Computed values

| compound | symmetry | system | method | calculated Eg [eV] | lab value |
|---|---|---|---|---|---|
| CeRuAsO(100) slab | P4/nmm | 4.1 Å film | MS-B86bl | 0.0 | - |
| Pb3Sn2STe4(11-20) slab | R3m | 4.4 Å film | hybrid DFT (HSE06) | 1.7 | - |
| WReS4 | Cm | two-dimensional crystal, 2 layers | DFT-LDA | 0.0 | - |
| rock-salt uranium antimonide | - | - | rMS-RPBEl | 0.0 | band gap = 0 eV (NaCl type, metallic, no gap) |